Q: What does optB88-vdW//rev-vdW-DF2 give for the decomposition of chemisorbed or physisorbed CHCCHCC to surface-bound CHCCCC and H on Al/Ru-terminated RuAl(110) (remark: not checked against measurements)?
A: The ΔE$_{rxn}$ (species adsorbed separately) is 0.73 eV.

Task: estimate the optB88-vdW//rev-vdW-DF2 result for the reaction AlH2(N(CH3)2)* → AlH2* + N(CH3)2* on Al-terminated Ni2Al3(10-11) (remark: this method puts whole depositions too far uphill).
Answer: ΔE$_{rxn}$ (species adsorbed separately) 0.14 eV

Q: What does rev-vdW-DF2//r2SCAN+rVV10 give for the etch step Cl2(g) → 2 Cl (each on 1 Ge) (Cl2 breaking its Cl-Cl bond) on bare Ge(111), with adatoms and rest atoms (2×2) (1.66 nm² cell) (remark: not checked against measurements)?
A: The E(product) − E(separated reactants) is -3.65 eV.

Task: estimate the rev-vdW-DF2 result for the reaction Al(CH$_{3}$)* → Al* + CH$_{3}$* on Al-terminated NiAl(100) (remark: this method puts whole depositions too far uphill).
Answer: ΔE$_{rxn}$ (species adsorbed separately) -0.22 eV

Task: estimate the rev-vdW-DF2 result for the decomposition of chemisorbed or physisorbed SiI$_{2}$N(CH$_{3}$)$_{2}$ to surface-bound SiIN(CH$_{3}$)$_{2}$ and I on Si/Ti-terminated Ti$_{5}$Si$_{3}$(0001) (remark: not checked against measurements; the program warned about an electronic state).
Answer: ΔE$_{rxn}$ (species adsorbed separately) -1.31 eV

Task: estimate the r2SCAN+rVV10 result for the reaction N2H4(g) → NH2* + NH2* (dissociative adsorption; NH2 goes to the Al atom and NH2 to the N atom) at two bonded surface atoms (bare Al and bare N) on bare AlN(10-10) surface (1.23 nm² surface cell) (remark: not checked against measurements; one fragment hasn't reached its own site; other bonds change too).
Answer: energy of the product relative to the separated reactants -2.63 eV

Q: What does r2SCAN+rVV10//rev-vdW-DF2 give for the reaction AlH(acac)* → Al(acac)* + H* on Al/Cu-terminated θ-CuAl2(101) (acac: acetylacetonate) (remark: this method puts whole depositions too far uphill)?
A: The ΔE$_{rxn}$ (species adsorbed separately) is 0.19 eV.

Q: What does RPBE//rev-vdW-DF2 give for SiCl$_{3}$CH$_{3}$* dissociation into CH$_{3}$* and SiCl$_{3}$* on Co(0001) (remark: not checked against measurements)?
A: The ΔE$_{rxn}$ (species adsorbed separately) is -0.04 eV.